Within HSE06, the (100) surface of SrAg2Te2 in I4/mmm (8.4 Å film) is found to have a VBM depth below vacuum of 4.42 eV.